YTaN2 (Pnma) was studied in DFT-r2SCAN, where its unscreened plasma frequency ωp from the r²SCAN functional equals 1.64 eV, its r2SCAN square-wire resistivity ρ (w = 8 nm, T = 300 K) equals 100.6 μΩ·cm, its phonon contribution to the resistivity at 77 K (Ziman formula, r2SCAN meta-GGA) equals 6.94 μΩ·cm, its Drude momentum relaxation time at T = 300 K calculated with r²SCAN equals 27.6 fs, its temperature coefficient of the phonon-limited resistivity at 300 K in r2SCAN equals 0.446 % per K and its resistivity anisotropy ρ_max/ρ_min equals 2.03.
Within DFT-r2SCAN, Ti3B3N (Cmcm) is found to have an unscreened plasma frequency ωp from the r²SCAN functional of 3.00 eV, a r2SCAN square-wire resistivity ρ (w = 8 nm, T = 300 K) of 51.6 μΩ·cm, a phonon contribution to the resistivity at 77 K (Ziman formula, r2SCAN meta-GGA) of 2.55 μΩ·cm, a Drude momentum relaxation time at T = 300 K calculated with r²SCAN of 14.6 fs, a temperature coefficient of the phonon-limited resistivity at 300 K in r2SCAN of 0.455 % per K and a resistivity anisotropy ρ_max/ρ_min of 1.46.
Ba2Ni5Si4 (C2/m) was studied in DFT-r2SCAN, where its unscreened plasma frequency ωp from the r²SCAN functional equals 3.05 eV, its r2SCAN square-wire resistivity ρ (w = 8 nm, T = 300 K) equals 40.9 μΩ·cm, its phonon contribution to the resistivity at 77 K (Ziman formula, r2SCAN meta-GGA) equals 14.28 μΩ·cm, its Drude momentum relaxation time at T = 300 K calculated with r²SCAN equals 7.5 fs, its temperature coefficient of the phonon-limited resistivity at 300 K in r2SCAN equals 0.351 % per K and its resistivity anisotropy ρ_max/ρ_min (r2SCAN) equals 6.51.
Within DFT-r2SCAN, Zr6C5 (C2/m) is found to have an unscreened plasma frequency ωp from the r²SCAN functional of 3.55 eV, a r2SCAN square-wire resistivity ρ (w = 8 nm, T = 300 K) of 33.6 μΩ·cm, a phonon contribution to the resistivity at 77 K (Ziman formula, r2SCAN meta-GGA) of 1.21 μΩ·cm, a Drude momentum relaxation time at T = 300 K calculated with r²SCAN of 19.0 fs, a temperature coefficient of the phonon-limited resistivity at 300 K in r2SCAN of 0.493 % per K and a resistivity anisotropy ρ_max/ρ_min of 1.41.
Dy4Ni3Ir (Pmm2) was studied in DFT-r2SCAN, where its unscreened plasma frequency ωp from the r²SCAN functional equals 3.89 eV, its r2SCAN square-wire resistivity ρ (w = 8 nm, T = 300 K) equals 34.2 μΩ·cm, its phonon contribution to the electrical resistivity at 77 K (Ziman formula) equals 6.97 μΩ·cm, its Drude momentum relaxation time at T = 300 K calculated with r²SCAN equals 9.5 fs, its temperature coefficient of the phonon-limited resistivity at 300 K in r2SCAN equals 0.346 % per K and its resistivity anisotropy ρ_max/ρ_min (r2SCAN) equals 2.51.
CsAu2In2 (C2/m) was studied in DFT-r2SCAN, where its unscreened plasma frequency ωp from the r²SCAN functional equals 4.12 eV, its r2SCAN square-wire resistivity ρ (w = 8 nm, T = 300 K) equals 51.7 μΩ·cm, its phonon contribution to the resistivity at 77 K (Ziman formula, r2SCAN meta-GGA) equals 9.12 μΩ·cm, its Drude momentum relaxation time at T = 300 K calculated with r²SCAN equals 7.4 fs, its temperature coefficient of the phonon-limited resistivity at 300 K in r2SCAN equals 0.338 % per K and its resistivity anisotropy ρ_max/ρ_min (r2SCAN) equals 2.87.
Within DFT-r2SCAN, Ba12PtAu6 (R-3) is found to have an unscreened plasma frequency ωp from the r²SCAN functional of 1.55 eV, a r2SCAN square-wire resistivity ρ (w = 8 nm, T = 300 K) of 186.4 μΩ·cm, a phonon contribution to the resistivity at 77 K (Ziman formula, r2SCAN meta-GGA) of 43.44 μΩ·cm, a Drude transport lifetime τtr at T = 300 K of 11.2 fs, a temperature coefficient of the phonon-limited resistivity at 300 K in r2SCAN of 0.337 % per K and a resistivity anisotropy ρ_max/ρ_min (r2SCAN) of 1.52.
Within DFT-r2SCAN, La7Pt5 (C2/m) is found to have an unscreened plasma frequency ωp from the r²SCAN functional of 2.44 eV, a r2SCAN square-wire resistivity ρ (w = 8 nm, T = 300 K) of 132.7 μΩ·cm, a phonon contribution to the resistivity at 77 K (Ziman formula, r2SCAN meta-GGA) of 27.64 μΩ·cm, a Drude momentum relaxation time at T = 300 K calculated with r²SCAN of 6.8 fs, a temperature coefficient of the phonon-limited resistivity at 300 K in r2SCAN of 0.339 % per K and a resistivity anisotropy ρ_max/ρ_min of 1.34.
Hf6CoSb2 (P-62m) was studied in the bands' velocities (r2SCAN, with PBEsol's spin-orbit correction), where its unscreened plasma frequency ωp from the r²SCAN functional equals 3.29 eV.
YPd4 (Imma) was studied in DFT-r2SCAN, where its unscreened plasma frequency ωp from the r²SCAN functional equals 4.09 eV, its r2SCAN square-wire resistivity ρ (w = 8 nm, T = 300 K) equals 23.3 μΩ·cm, its phonon contribution to the resistivity at 77 K (Ziman formula, r2SCAN meta-GGA) equals 3.10 μΩ·cm, its Drude momentum relaxation time at T = 300 K calculated with r²SCAN equals 19.0 fs, its temperature coefficient of the phonon-limited resistivity at 300 K in r2SCAN equals 0.347 % per K and its resistivity anisotropy ρ_max/ρ_min (r2SCAN) equals 2.23.
Within DFT-r2SCAN, Nd2NCl (P63/mmc) is found to have an unscreened plasma frequency ωp from the r²SCAN functional of 2.67 eV, a r2SCAN square-wire resistivity ρ (w = 8 nm, T = 300 K) of 50.4 μΩ·cm, a phonon contribution to the resistivity at 77 K (Ziman formula, r2SCAN meta-GGA) of 4.49 μΩ·cm, a Drude momentum relaxation time at T = 300 K calculated with r²SCAN of 20.9 fs, a temperature coefficient of the phonon-limited resistivity at 300 K in r2SCAN of 0.385 % per K and a resistivity anisotropy ρ_max/ρ_min (r2SCAN) of 4.75.
Within DFT-r2SCAN, CaCu2Al3 (P6/mmm) is found to have an unscreened plasma frequency ωp from the r²SCAN functional of 5.55 eV, a r2SCAN square-wire resistivity ρ (w = 8 nm, T = 300 K) of 18.9 μΩ·cm, a phonon contribution to the resistivity at 77 K (Ziman formula, r2SCAN meta-GGA) of 1.17 μΩ·cm, a Drude transport lifetime τtr at T = 300 K of 18.0 fs, a temperature coefficient of the phonon-limited resistivity at 300 K in r2SCAN of 0.381 % per K and a resistivity anisotropy ρ_max/ρ_min (r2SCAN) of 1.36.
Nb6GaC4 (Cmcm) was studied in DFT-r2SCAN, where its unscreened plasma frequency ωp from the r²SCAN functional equals 3.06 eV, its r2SCAN square-wire resistivity ρ (w = 8 nm, T = 300 K) equals 63.0 μΩ·cm, its phonon contribution to the resistivity at 77 K (Ziman formula, r2SCAN meta-GGA) equals 6.31 μΩ·cm, its Drude momentum relaxation time at T = 300 K calculated with r²SCAN equals 9.2 fs, its phonon-limited TCR at 300 K equals 0.417 % per K and its resistivity anisotropy ρ_max/ρ_min (r2SCAN) equals 1.67.
Within the bands' velocities (r2SCAN, with PBEsol's spin-orbit correction), PbTi3N2 (P63/mmc) is found to have an unscreened plasma frequency ωp from the r²SCAN functional of 4.49 eV.
Within the bands' velocities (r2SCAN, with PBEsol's spin-orbit correction), TaTe3 (Cmcm) is found to have an unscreened plasma frequency ωp from the r²SCAN functional of 2.86 eV.
Within the bands' velocities (r2SCAN, with PBEsol's spin-orbit correction), PtAg (P-6m2) is found to have an unscreened plasma frequency ωp from the r²SCAN functional of 6.50 eV.